Computed values

PBEsol predicts that vacancy-compensated Sc-doped Pca2₁ ZrO2, Sc on 6.25% of cation sites and vacancies on 1.56% of O sites (at zero stress, one Zr30Sc2O63 SQS realization, spatially uniform switching, roles of polar and spacer layers exchanged) (remark: not checked against measurements) has an activation barrier for ferroelectric switching of 35.4 meV per formula unit, a ΔE between final and initial polarization states, E_final − E_initial, with dopants kept on their original sites of 13.9 meV per formula unit and a c-axis spontaneous polarization, half the polarization change on switching of 49.9 μC cm⁻². harmonic transition-state theory on RPBE//rev-vdW-DF2 predicts that CH3CH2CH3* → CH3CH2CH2* + H* on Al/Ir-terminated IrAl(110) (remark: the reactant is unbound in this method, so this means little) has a decadic logarithm of the forward rate coefficient in s⁻¹ at 200 °C of 4.5, a decadic logarithm of the forward rate coefficient in s⁻¹ at 300 °C of 5.9 and a decadic logarithm of the forward rate coefficient in s⁻¹ at 400 °C of 6.8. HSE06 on r2SCAN geometries gives the Si vacancy at the perfect 60° dislocation in Si (Fd-3m) (Burgers vector 1/2⟨110⟩, line along ⟨110⟩, glide plane (111), core structure: glide set, with a 5/7 ring and its core atoms paired along the line, one defect per 15.4 Å of line) (remark: not checked against measurements) a most stable charge state at the dislocation core with the Fermi level at mid-gap of 0.00 e, a thermodynamically stable defect charge state in bulk, midgap Fermi level of 0.00 e, a (+2/+1) transition level above the bulk valence band maximum for the defect in bulk material of 0.08 eV, a (+1/0) transition level above the bulk valence band maximum for the defect in bulk material of 0.12 eV, a (0/-1) transition level above the bulk valence band maximum for the defect in bulk material of 0.79 eV and a (-1/-2) transition level above the bulk valence band maximum for the defect in bulk material of 0.94 eV. LAK on r2SCAN geometries predicts that an In atom (neighbours O at 2.11, 2.15, 2.19, 2.23, 2.25 and 2.49 Å; nearest metal Ga at 3.20 Å; 4.5 Å from the defect) at an O vacancy holding one H (charge 0; as H on metal; the missing O was bonded to 1 In, 1 Ga and 1 Zn; nearest metals Ga at 1.8 Å, In at 2.1 Å, Zn at 2.5 Å, Ga at 2.9 Å and Zn at 3.1 Å) in amorphous indium gallium zinc oxide with an atomic ratio of In:Ga:Zn = 1:2:1 (remark: a learned potential made the glass; it may ionize in a larger cell; this form is never the stable one in HSE06) has a Ns↑ − Ns↓ in the atom's PAW sphere of 0.008 electrons, a p component of the local spin magnetization in the PAW sphere of 0.003 electrons and a d spin density integrated over the atom's PAW sphere of 0.001 electrons. harmonic transition-state theory on rev-vdW-DF2 predicts that the CCHCCHO* + O* → CCHCCO* + OH* step on the (10-15) surface of Ru (remark: this method missed its lab check on barriers; a much lower path may exist) has a log₁₀(k1/s⁻¹), forward step, per site with θ = 1 for each adsorbed reactant, T = 200 °C of -8.6, a log₁₀(k1/s⁻¹), forward step, per site with θ = 1 for each adsorbed reactant, T = 300 °C of -4.7, a log₁₀(k1/s⁻¹), forward step, per site with θ = 1 for each adsorbed reactant, T = 400 °C of -2.0 and a log10 of the reverse reaction rate per site in s⁻¹ at unit coverages and 300 °C of -1.1. r2SCAN predicts that a substitutional Gd impurity at the Ga site in Ga1 In1 O4 Zn1 (R3m) (remark: this charge state isn't settled) has a Gd–O nearest-neighbour bond length for charge +1 of 2.12 Å and an off-center displacement of Gd (charge state +1) of 0.02 Å. HSE06-D3//r2SCAN+rVV10 gives WF6/α-Al2O3(0001) (clean surface) (adsorbed as the whole molecule, 0.73 per square nanometre) (remark: not checked against measurements; partly dissociated, with a bond stretched by over 18%; at best metastable, as a reacted form is lower in r2SCAN+rVV10; a bond of the surface opens) an adsorption energy, defined as E(adsorbate/surface) − E(surface) − E(free adsorbate) of -2.06 eV. LDA on r2SCAN+rVV10 geometries gives an isolated slab with 4 metal-atom layers built from bulk non-polar Pbcn ZrO2 in the (110) orientation (hkl in the 5.0 × 5.6 × 5.2 Å cell setting, 3 H2O/39 Å² adsorbed on each face) (remark: not checked against measurements) a parent bulk phase energy with the monoclinic (P21/c) bulk set to zero of 198.1 meV per cation.